Computed values

We ran r2SCAN on Ba3SrAu4 (Im-3m) and found that its Re(ε) at 633 nm is -3.2 and its Im(ε) at 633 nm is 7.0. When Y3AgZn8 (R3m) is calculated with r2SCAN, the density of states at the Fermi level is 0.44 per eV per atom.